Computed values

SevenNet-l3i5 (machine-learned potential) predicts that Pb2HfTiO6 [P4/mmm] has a volume per atom of 13.4 A^3/atom.